## ZnAuF5 (P-1)
r²SCAN with the gap of HSE06, with independent particles results
imaginary part of the film's refractive index at 193 nm: 0.21
film n at 193 nm: 1.88

## TiZnAl2 (P4/mmm)
r²SCAN+rVV10, with independent particles results
imaginary part of the film's refractive index at 193 nm: 3.27
film n at 193 nm: 1.10
thickness for OD 3 at 193 nm: 33 nm

## 9R Li (R-3m)
r²SCAN, with independent particles results
imaginary part of the film's refractive index at 193 nm: 0.65
film n at 193 nm: 0.36

## Mg3Ga4O9 (P-1)
r²SCAN with the gap of HSE06, with independent particles results
imaginary part of the film's refractive index at 193 nm: 0.29
film n at 193 nm: 1.92

## Sr2MgMoO6 (I4/m)
r²SCAN+U with the gap of HSE06, with independent particles results
imaginary part of the film's refractive index at 193 nm: 0.82
film n at 193 nm: 1.33

## MnAl12 (Im-3)
r²SCAN, with independent particles results
imaginary part of the film's refractive index at 193 nm: 2.42
film n at 193 nm: 0.39

## alpha-Bi2Te3
r²SCAN with the gap of HSE06, with independent particles results
imaginary part of the film's refractive index at 193 nm: 0.97
film n at 193 nm: 1.12

## ThRhCd2 (Cmcm)
r²SCAN, with independent particles results
imaginary part of the film's refractive index at 193 nm: 1.97
film n at 193 nm: 1.08

## CaMg4Ag2 (P42/mnm)
r²SCAN, with independent particles results
imaginary part of the film's refractive index at 193 nm: 1.34
film n at 193 nm: 0.53
thickness for OD 3 at 193 nm: 88 nm

## Sm-type Tb
r²SCAN, with independent particles results
imaginary part of the film's refractive index at 193 nm: 1.43
film n at 193 nm: 0.81

## Tc2Co (Cmcm)
r²SCAN, with independent particles results
imaginary part of the film's refractive index at 193 nm: 2.64
film n at 193 nm: 0.85
thickness for OD 3 at 193 nm: 43 nm

## wurtzite-derived Zn3WN4
r²SCAN with the gap of HSE06, with independent particles results
imaginary part of the film's refractive index at 193 nm: 1.34
film n at 193 nm: 2.71

## ScSi2 (Cmcm)
r²SCAN, with independent particles results
imaginary part of the film's refractive index at 193 nm: 2.57
film n at 193 nm: 1.42
thickness for OD 3 at 193 nm: 42 nm

## NiAuGa4 (P4/mmm)
r²SCAN, with independent particles results
imaginary part of the film's refractive index at 193 nm: 1.96
film n at 193 nm: 1.04
thickness for OD 3 at 193 nm: 57 nm

## NpRh8 (I4/mmm)
r²SCAN, with independent particles results
imaginary part of the film's refractive index at 193 nm: 2.28
film n at 193 nm: 0.97
thickness for OD 3 at 193 nm: 49 nm

## La2PbHO (I-4m2)
r²SCAN+rVV10, with independent particles results
imaginary part of the film's refractive index at 193 nm: 1.56
film n at 193 nm: 1.53